Calculated properties

RuAl(110) (clean surface), surface Ru atom (bonded to 6 Al and 4 Ru, and to S of the adsorbate; 0.2 Å above the adsorbate-free surface's top heavy atom; one of 2 alike) beside reacted SF4 (split into FS (on Ru), F (on Al) and 2 × F (on Al and Ru)), surface concentration Γ = 1.00 nm⁻² by r²SCAN+rVV10 (remark: other products may be lower) -> smallest bond length d(Ru–Al) 2.47 Å, largest bond length d(Ru–Al) 2.81 Å, smallest bond length d(Ru–Ru) 2.76 Å, longest Ru–Ru bond length 3.09 Å, length of the Ru-S bond to the adsorbed species 2.27 Å